Computed values

* ferroelectric orthorhombic hafnium oxide, complex formed by a C-for-O substitution and a N-for-O substitution (C_O–N_O), charge 0, spin 1/2, on the O site with 4 Hf at a mean 2.18 Å and the O site with 4 Hf at a mean 2.18 Å, about C1 symmetry, nucleus: Hf with 6 O at 2.07 to 2.22 Å and 1 C at 2.37 Å, 2.37 Å from the atom with the most spin: HSE06 (remark: the electron may be partly the host's own; the isotropic part lacks core polarization) principal ¹⁷⁷Hf hyperfine value (smallest in size) 64.9 MHz, principal ¹⁷⁷Hf hyperfine value (middle in size) 66.9 MHz, principal ¹⁷⁷Hf hyperfine value (largest in size) 83.7 MHz